{"formula": "pristine W(110)", "case": "Cl atom (bonded to 3 W of the surface; one of 2 alike) of reacted MoOCl4 (split into Cl2Mo (on W), O (on W) and 2 × Cl (on W)), 0.88 nm⁻² coverage", "xc": "r2SCAN+rVV10", "remark": "other products may be lower", "shortest bond length Cl-W (to the surface) [Å]": 2.47, "longest bond length Cl-W (to the surface) [Å]": 2.61, "height above the adsorbate-free surface's top heavy atom [Å]": 1.9}